Calculated properties

Compound, Space group, Functional, Result
NiBaSi, #198, r2SCAN meta-GGA, Ni–Si nearest-neighbor distance 2.31 Å; Ba–Ni nearest-neighbor distance 2.87 Å
CoSb2F12, #2, r²SCAN+U+rVV10, Sb–F nearest-neighbor distance 1.85 Å; Co–F nearest-neighbor distance 2.04 Å
TlBa6Te2I3, C2/m, r²SCAN+rVV10, Tl–Ba nearest-neighbor distance 3.36 Å; Ba–Te nearest-neighbor distance 3.47 Å; Ba–I nearest-neighbor distance 3.62 Å
AuNiNbTi, #99, r2SCAN meta-GGA, Nb–Ni nearest-neighbor distance 2.59 Å; Ti–Au nearest-neighbor distance 2.71 Å
Co3La6Ca, #11, r2SCAN meta-GGA, La–Co nearest-neighbor distance 2.55 Å; Ca–La nearest-neighbor distance 3.80 Å
PuRb2Cs3O6, #12, r2SCAN meta-GGA, Pu–O nearest-neighbor distance 2.02 Å; Rb–O nearest-neighbor distance 2.89 Å; Cs–O nearest-neighbor distance 2.91 Å
ordered LaZn2Ge1.5Si0.5, #115, r2SCAN meta-GGA, Zn–Ge nearest-neighbor distance 2.45 Å; Zn–Si nearest-neighbor distance 2.52 Å; La–Ge nearest-neighbor distance 3.29 Å
ScInSn, P21/c, r2SCAN meta-GGA, Sc–Sn nearest-neighbor distance 2.94 Å; In–Sn nearest-neighbor distance 3.00 Å
ordered Zr0.2Ti0.8Co, #123, r2SCAN meta-GGA, Ti–Co nearest-neighbor distance 2.56 Å; Zr–Co nearest-neighbor distance 2.77 Å
Tl2Cr2TaSe6, C2/m, r²SCAN+rVV10, Cr–Se nearest-neighbor distance 2.56 Å; Ta–Se nearest-neighbor distance 2.59 Å; Tl–Se nearest-neighbor distance 3.22 Å
KIn2UBr8, P2/m, r²SCAN+rVV10, U–Br nearest-neighbor distance 2.76 Å; In–Br nearest-neighbor distance 2.84 Å; K–Br nearest-neighbor distance 3.21 Å
cubic RuSe2, -, r2SCAN meta-GGA, shortest Se–Se distance 2.48 Å; Ru–Se nearest-neighbor distance 2.49 Å
Li2GaAlSi2O8·2H2O, #4, r2SCAN meta-GGA, H–O nearest-neighbor distance 0.97 Å; Si–O nearest-neighbor distance 1.62 Å; Al–O nearest-neighbor distance 1.74 Å; Ga–O nearest-neighbor distance 1.81 Å; Li–O nearest-neighbor distance 1.92 Å
Ni3OF5, #1, r²SCAN+U, Ni–O nearest-neighbor distance 1.90 Å; Ni–F nearest-neighbor distance 1.97 Å
Sr3AuGa, C2/m, r2SCAN meta-GGA, shortest Ga–Ga distance 2.54 Å; Sr–Au nearest-neighbor distance 3.20 Å; Sr–Ga nearest-neighbor distance 3.25 Å
TcSrLi3N3, #148, r2SCAN meta-GGA, Tc–N nearest-neighbor distance 1.88 Å; Li–N nearest-neighbor distance 2.02 Å; Sr–N nearest-neighbor distance 2.66 Å